Calculated properties

ZnMgCl4 (space group C2/m), -0.8% isotropic strain within the (100) plane by r2SCAN+D4 (remark: doubtful) -> harmonic mean of the directional hole effective masses 1.326 m0
Hf2SrBaO6 (space group Fm-3m) by mBJ (remark: doubtful: the cell's symmetry or starting geometry may have kept it from a lower structure) -> harmonic mean of the directional hole effective masses 1.481 m0